Simulation summary

At the TM level, Ti6Sc2N [P-3m1] (remark: doubtful: it includes the strain energy of another functional's geometry) shows an E_form of -0.4 eV/atom. At the DFT (r2SCAN) level, γ-Si3N4 [Fd-3m] shows a median optical excitation energy of 11.09 eV. At the optPBE-vdW level, HfIrSb [P4/nmm] shows an energy relative to the F-43m ordering of 265.6 meV atom⁻¹. According to DFT (LDA), NiCd3 [Pm-3m] has a compression modulus of 116 GPa. At the hybrid DFT (HSE06) level, Ba5AuZn4 [P4/mmm] (-1.5% axial strain in the [100] direction) shows an atomic volume of 34 Å³ per atom. At the hybrid DFT (HSE06) level, Mg6Pd2AlGa [Pmm2] (+1% axial strain in the [010] direction) shows an atomic volume of 19 Å³ per atom. According to HSEsol, Mg3CdSn2S6 [P4mm] has a calculated minimum direct band gap of 1.312 eV. According to hybrid DFT (HSE06), CsAsF4 [C2] has a conduction-band effective mass of 1.30 m0. According to PET-OMat-S (machine-learned potential), AgBC4N4 [P-43m] (+0.8% equibiaxial strain in (001)) has an atomic volume of 19 Å³ per atom. At the rev-vdW-DF2 level, InGaO3 [Cmc21] (+2% biaxial strain in the (010) plane) shows a conduction-band effective mass of 0.19 m0. According to DFT-PBEsol, Hf3ZrCu4 [P4/mmm] has a crystal density of 11.15 g/cc, an average nearest-neighbor distance of 2.751 Å, a cell parameter a of 3.211 Å, a lattice parameter c of 12.72 Å and an average nearest-neighbor distance at the 8-coordinate Zr site of 2.837 Å. According to DFT-PBEsol, CuMg3O4 [R-3m] (on the lattice of CdMg3O4) has a net magnetic moment μ of 0.1 μB/atom. According to TM, P4Te3 [R-3m] has a near-Fermi-level density of states (DOS, window half-width ≈ 0.4 eV) of 0.248 states/eV per atom. At the hybrid DFT (HSE06) level, MgIn2SiN4 [I-42m] (+2.4% equibiaxial strain in (001)) shows an atomic volume of 13 Å³ per atom. According to DFT-PBEsol, ordered Si2Se2.5S0.5 [C2/m] has a calculated Eg of 0.0 eV. According to OFR2, AgAuGa2Se8 [P-1] (remark: doubtful: it includes the strain energy of another functional's geometry) has an E_form of -0.2 eV/atom. At the GW (G₀W₀@r2SCAN) level, Ag2ZnGa2S5 [Cm] (in the Ag2ZnIn2S5 lattice) shows a calculated Eg of 1.4 eV. According to WC, Au2SnSb2 [R-3m] has a near-Fermi-level density of states (DOS, window half-width ≈ 0.2 eV) of 0.482 states/eV per atom. At the hybrid DFT (HSE06) level, rhombohedral perovskite KNbO3 shows a calculated Eg of 3.9 eV. According to DFT (r2SCAN), BaMoSe3 [P63/mmc] (at 3 gigapascals) has a net magnetic moment μ of 0.3 μB/atom. According to WC, zincblende BeSe [F-43m] (-3% biaxial strain parallel to (111), zero out-of-plane strain) has a hole effective mass mh* harmonically averaged over directions of 0.344 m0, an energy difference ΔE with respect to the unstrained lattice of 20.87 meV atom⁻¹ and a direction-averaged in-plane stress σip (positive for tension) of -6.999 GPa. At the DFT (LDA) level, ZrScGa4 [P6/mmm] shows an E_form of -0.6 eV/atom. According to hybrid DFT (HSE06), La4ScGa3O12 [P-1] has a compression modulus of 174 GPa. According to PBEsol+SOC, rutile VO2 [P42/mnm] (+2.4% axial strain in the [110] direction) has a net magnetic moment μ of 0.3 μB/atom.